First-principles data

Crystal & Space group & Functional & ΔE$_f$ [eV/atom] \\
\hline
Mn2FeGeO6 & Pna21 & r²SCAN+U & -1.84 \\
cubic CuGaAl$_4$O$_8$ & F-43m, no. 216 & r2SCAN & -2.72 \\